Calculated properties

## ordered Hf0.5Zr2.5In2 (110) surface in P4/mmm, tetragonal, d_slab = 8.8 Å
HISS results
density of states within about 0.2 eV of the Fermi energy: 0.866 states/eV per atom

## CaCo2PSi (100) surface in I4mm, tetragonal, d_slab = 5.7 Å
HSE results
density of states within about 0.2 eV of the Fermi energy: 0.296 states/eV per atom

## Ga5Rh6Sc (010) surface in Cmmm, orthorhombic, d_slab = 19.2 Å
GGA-PBEsol results
density of states within about 0.2 eV of the Fermi energy: 0.337 states/eV per atom

## Cu4Pd4Pt in I4/mmm, tetragonal
r²SCAN results
density of states within about 0.2 eV of the Fermi energy: 0.683 states/eV per atom

## Al2MoRu3 (110) surface in P4/mmm, tetragonal, d_slab = 6.3 Å
GGA-PBEsol results
remark: doubtful: this method may have relaxed the cell to another structure than the given one
density of states within about 0.2 eV of the Fermi energy: 1.009 states/eV per atom

## Cu2FeNi (110) surface in P4mm, tetragonal, d_slab = 5.3 Å
r²SCAN results
density of states within about 0.2 eV of the Fermi energy: 0.646 states/eV per atom
degree of spin polarisation around EF: -46.65 %
maximum local spin moment: 3.228 μ_B

## AlMn2Si, (100)-cut slab, ca. 8 Å thick, in the ordered crystal's own setting, outermost Al sites occupied by Ga
HSE results
density of states within about 0.2 eV of the Fermi energy: 0.313 states/eV per atom
degree of spin polarisation around EF: -4.15 %
maximum local spin moment: 3.714 μ_B

## BCa2Rh6 (111) surface in Fm-3m, cubic, d_slab = 9.3 Å
LDA results
density of states within about 0.2 eV of the Fermi energy: 0.758 states/eV per atom

## NiCuSb2 in P-3m1, (11-20) surface, 14.2 Å film
GGA-PBEsol results
density of states within about 0.2 eV of the Fermi energy: 0.438 states/eV per atom

## AlNbNiRu (110) surface in F-43m, cubic, d_slab = 10.7 Å
r²SCAN results
density of states within about 0.2 eV of the Fermi energy: 0.814 states/eV per atom

## Mg5Ni (101) surface in P4/mmm, tetragonal, d_slab = 9.0 Å
TASK results
remark: doubtful
density of states within about 0.2 eV of the Fermi energy: 0.407 states/eV per atom

## Ir3Mg2Zr (010) surface in Cmmm, orthorhombic, d_slab = 20.1 Å
LDA results
density of states within about 0.2 eV of the Fermi energy: 0.435 states/eV per atom